First-principles data

When a N–vacancy defect pair (N(P)–V(In)) in InP (-3 charge state, C_3v configuration) is calculated with RPBE at r²SCAN's lattice, the mean distance from N to 3 In neighbours (for the defect's N, 64-site cell, one k-point) is 2.138 Å. We ran PBEsol at r²SCAN's lattice on a N–Zn defect pair (N(O)–Zn(In)) in bixbyite In2O3 (defect charge -1, C1 point symmetry) and found that its mean distance from N to 3 In neighbours (for the defect's N) is 2.143 Å.